At the RPBE level, the (02-21) surface of La3ThRu6Os2 (R-3m) (remark: on (02−21), next to Ru) shows an Ea(CH4(g) dissociative adsorption, RPBE) of 0.42 eV and a CH4 dissociation TS energy (RPBE) of 0.42 eV.
According to RPBE, a (101)-oriented orthorhombic BiNiLa2 surface (No. 62) (remark: on (101), C next to La, H to La and Ni) has an Ea(CH4(g) dissociative adsorption, RPBE) of 1.08 eV, a CH4 dissociation TS energy (RPBE) of 1.08 eV and a RPBE dissociative adsorption energy of CH4 (adjacent fragments) of -0.42 eV.